Simulation summary

crystal & space group & system & theory & remark & result \\
\hline
h-BN & P63/mmc & C on N's site next to C on N's site, at the measured lattice, charge +1, spin 1/2, about C2v symmetry, nucleus: B with 2 N at 1.42 to 1.44 Å and 1 C at 1.54 Å, 1.54 Å from the atom with the most spin, mean of 2 alike & r2SCAN on HSE06 geometries & - & ¹¹B quadrupolar coupling constant CQ 4.17 MHz; integrated spin magnetization in the atom's Voronoi volume 0.005 electrons \\
SiH₃CH₃(ad) → SiH₂CH₃(ad) + H(ad) on Ni/Si-terminated NiSi(111) precovered with CO at 8.6 × 10¹⁴ cm⁻² & - & lateral cell area: 1.16 nm² & RPBE//rev-vdW-DF2 & the surface itself rearranges; the reactant is unbound in this method, so this means little & activation energy from the adsorbed reactant 1.49 eV \\
wurtzite GaN & P63mc & interstitial Mo, charge +1, spin 1/2, about C3v symmetry, nucleus: Ga with 4 N at 1.92 to 1.95 Å, 4.13 Å from the atom with the most spin, mean of 3 alike & PBEsol on HSE06 geometries & the isotropic part lacks core polarization & ⁶⁹Ga isotropic hyperfine coupling -3.83 MHz; anisotropic part (A∥ − a_iso)/2 of the ⁶⁹Ga hyperfine interaction 1.06 MHz \\
interstitial oxygen close to the interface of a-HfO₂ on 1L MoS₂ & - & 5.5 Å from interface 1 in a-HfO₂, coordinated by 1 Hf and 1 O in the +1 charge state and by 3 Hf in the -2 charge state & HSE06+D3(BJ) & one site in one model; the defect moves or rebonds away from this site; its depth differs with its charge & total spin magnetization in charge state -1 1 Bohr magnetons; d(O–Hf), shortest bond of the O atom, q = -1 2.001 Å; IAO atomic charge of O for the defect in charge state -1 -0.75 e; largest atomic Hirshfeld spin population, on O, charge state -1 0.52 Bohr magnetons \\
amorphous In-Ga-Zn-O (In:Ga:Zn = 2:3:1) & - & Ga atom (bonded to 4 O; to 5 O without the defect; 3.83 Å from the defect) at an O vacancy (charge +2; the missing O was bonded to 1 In, 1 Ga and 1 Zn; nearest metals Zn at 1.7 Å, Ga at 1.9 Å, In at 2.3 Å, Ga at 3.5 Å and Ga at 3.8 Å) & r2SCAN & not checked against measurements; a learned potential made the glass; without the cell's charged background, about 0.2 eV higher per unit of positive charge; with the core hole its sign may differ & Ga 1s binding energy shift without final-state effects, relative to the Ga average in the defect-free film 0.44 eV; defect-induced initial-state shift in the Ga 1s binding energy of the same atom 0.55 eV \\
lead zirconate titanate 50/50 & R3m, rhombohedral & ruthenium atom occupying a zirconium lattice site & r2SCAN & - & Q_Bader(Ru), q = -2 1.25 e; Q_Bader(Ru), q = -4 0.66 e \\
CHCNH₂* on Al/Cu-terminated η2-CuAl(001), Miller indices in the b < c < a setting & - & - & RPBE//rev-vdW-DF2 & the same calculation in rev-vdW-DF2 missed its lab check & E_ads (negative if bound) -1.97 eV; E_form (ref. CH₄(g), NH₃(g), H₂(g)) 3.29 eV \\
α-aluminum(III) oxide & R-3c, rhombohedral & complex of a hafnium atom occupying an aluminum lattice site and an yttrium atom occupying an aluminum lattice site, charge 0, spin 1/2, about C3 symmetry, nucleus: Al with 6 O at 1.84 to 2.01 Å, 3.53 Å from the atom with the most spin, mean of 3 alike & HSE06 & - & aluminum-27 nuclear quadrupole coupling eQV_zz/h -3.96 MHz; asymmetry parameter of the electric-field-gradient (EFG) tensor 0.66; integrated spin magnetization in the atom's Voronoi volume 0.001 electrons \\
CO₂(ads) → CO(ads) + O(ads) on Al/Cu-terminated θ-CuAl₂(101) & - & - & harmonic transition-state theory on RPBE//rev-vdW-DF2 & the surface itself rearranges & log10(kf/s⁻¹) at 200 °C 9.0; log10(kf/s⁻¹) at 300 °C 9.8; log10(kf/s⁻¹) at 400 °C 10.4; log10 of the reverse rate constant in s⁻¹ at 300 °C, per site at unit coverages 5.0; common logarithm of the reaction probability per molecule striking the surface from the gas at 300 °C -7.6 \\
MoS2 & - & recoiling S atom, 2H polytype, bonded to 3 Mo, 150-atom cell at 0 K, at r2SCAN+rVV10's lattice, kicked along [0.7 0.3 -1 0.48], 31° from pointing at a bonded neighbour, on a line that passes 0.8 Å from the S atom 4.4 Å ahead & r2SCAN molecular dynamics & not checked against measurements; from the kinematics of one head-on collision with a free atom & lowest H ion impact energy that can deliver the threshold recoil for any residual damage 415 eV; lowest He ion impact energy that can deliver the threshold recoil for any residual damage 124 eV; lowest B ion impact energy that can deliver the threshold recoil for any residual damage 65.1 eV; lowest F ion impact energy that can deliver the threshold recoil for any residual damage 52.5 eV; lowest Ar ion impact energy that can deliver the threshold recoil for any residual damage 49.7 eV; lowest As ion impact energy that can deliver the threshold recoil for any residual damage 58.5 eV \\
Ga₂O₃ in the amorphous phase & - & O atom (bonded to 3 Ga; 2.86 Å from the defect) at an O vacancy (charge 0; the missing O was bonded to 3 Ga; nearest metals Ga at 1.7 Å, Ga at 1.7 Å, Ga at 2.1 Å, Ga at 3.1 Å and Ga at 3.2 Å) & r2SCAN & such values missed their lab check; a learned potential made the glass & ¹⁷O quadrupolar coupling constant C_Q 5.67 MHz; EFG tensor asymmetry 0.27 \\
amorphous HfO₂ loaded with 0.8 nm⁻² HCl, starting from the bare surface & - & recoil ejection of HfCl from the surface, one run with HfCl recoiling as a unit at an initial 25.37 eV along the outward normal, bound to the surface by 5 Hf–O bonds, its Hf starting 2.21 Å below the uppermost atom, 1.19 nm² supercell at 0 K & r2SCAN molecular dynamics & may be off, as the trajectory didn't conserve energy well; a learned potential made the glass & ΔPE at 98.8 fs 12.54 eV; ΔPE at 118.3 fs 13.34 eV; ΔPE at 140.8 fs 12.67 eV; ΔPE at 163.3 fs 14.56 eV; ΔPE at 188.8 fs 14.81 eV; ΔPE at 214.3 fs 15.77 eV \\